Task: estimate the PBEsol result for Sc3Hf [Pmmn].
Answer: formation energy from the elements 0.02 eV atom⁻¹

Task: estimate the rVV10 result for Ti substituting for Ta (site 1 of 2) in 6R-TaSe₂ (sublattice concentration 1/8).
Answer: cell parameter a 3.521 Å, cell length c 38.06 Å, average distance from the dopant site to its 6 nearest neighbors 2.594 Å and atomic volume change ΔΩ/Ω0 0.054 %

Q: What does bond-order (force field) give for ordered Cd₀.₂Zn₀.₈Te [I4̄, no. 82] (remark: without LO-TO splitting)?
A: The maximum zone-center phonon frequency (no LO-TO splitting) is 239 cm⁻¹.

Task: estimate the SevenNet-0 (machine-learned potential) result for the (110) surface plane of Sc-Rh-Co-In compound ScRhCoIn [F4̄3m, no. 216] (6.6 Å thin film).
Answer: surface formation energy 1.45 J m-2

Q: What does optB88-vdW give for neutral antisite Ga on the Zr sublattice (site 1 of 2) in zirconium gallium tin nitride Zr₄GaSnN₂ [P6̄m2, no. 187] (cell size N_atoms = 32)?
A: The density of states N(E) averaged over approximately EF ± 0.4 eV is 0.420 states/eV per atom.

Q: What does PBEsol give for the Pd-Cu-Au compound Pd₃CuAu₄ [Cmmm, no. 65]?
A: The density of states N(E) averaged over approximately EF ± 0.4 eV is 0.569 states/eV per atom and the mixing energy relative to Pd₃Cu₅ and Pd₃Au₅ in the Cmmm structure is -8.440 meV/atom.

Q: What does GAM give for a neutral B vacancy defect (4-fold site) in iridium boride IrB₃ [P6̄m2, no. 187] (cell size N_atoms = 72)?
A: The density of states N(E) averaged over approximately EF ± 0.4 eV is 0.445 states/eV per atom.

Task: estimate the PBEsol result for Na substituting for Ca in Ca-Zn-In-Ga compound Ca₂Zn₃InGa₄ [C222, no. 21] (sublattice concentration 1/6).
Answer: substitution energy E_sub 1.49 eV

Task: estimate the r2SCAN+D3(BJ)-ATM result for the Ca-Pt-Au compound Ca₂PtAu [Amm2, no. 38].
Answer: density of states N(E) averaged over approximately EF ± 0.2 eV 0.332 states/eV per atom and ⟨vF⟩ 7.088 10⁵ m/s

Task: estimate the r2SCAN+rVV10 result for Cu substituting for Pt in Mn-Pt-Ag compound MnPt₂Ag [P2/m, no. 10] (sublattice concentration 1/16).
Answer: density of states N(E) averaged over approximately EF ± 0.4 eV 0.461 states/eV per atom, net magnetic moment of the simulation cell (spin only) 0.000 μ_B and highest spin moment of any atom 4.079 μ_B

Q: What does PBEsol give for the cobalt chromium phosphide CoCrP₂ [P2₁/m, no. 11]?
A: The density of states N(E) averaged over approximately EF ± 0.4 eV is 0.635 states/eV per atom, the GH is 130.8 GPa, the VRH-averaged elastic modulus E is 327.2 GPa and the Hill-averaged Poisson ratio is 0.251.

Q: What does HSEsol give for Pb substituting for In in In-Ga compound InGa₂ [Fd3̄m, no. 227] (sublattice concentration 1/8) (remark: doubtful)?
A: The density of states N(E) averaged over approximately EF ± 0.4 eV is 0.433 states/eV per atom.